r2SCAN+rVV10 run on bare W(110), WF6 adsorbed on a full inhibitor layer of aniline (bound by aniline → C6H6N* + ½ H2; 2.7 per nm²), 1.48 nm² cell (remark: the adsorbed precursor is ionized, so this holds only at about one per cell) finished: shortest distance from the molecule's F to an inhibitor's H = 2.18 Å, height of the precursor's W above the undisturbed layer's top heavy atom = 0.8 Å, net Bader charge of the adsorbed molecule = -0.70 e
r2SCAN+rVV10 run on clean Mo(110), MoF6 adsorbed on a full inhibitor layer of acetic acid (bound by AcOH → C2H3O* + O* + ½ H2; 3.9 per nm²), in-plane cell area 1.54 nm² (remark: the adsorbed precursor is ionized, so this holds only at about one per cell) finished: shortest distance from the molecule's F to an inhibitor's H = 2.16 Å, height of the precursor's Mo above the undisturbed layer's top heavy atom = 1.4 Å, net Bader charge of the adsorbed molecule = -0.73 e